| compound | space group | theory | result |
|---|---|---|---|
| LiLa2BiO6 | P2_1/c, No. 14 | r²SCAN | density 7.14 g/cm³; cohesive energy 5.45 eV/atom |
| Sc5Zr2Ta3Os10 (001) surface | I4/mmm, No. 139 | r²SCAN | surface energy 3.1 J/m² |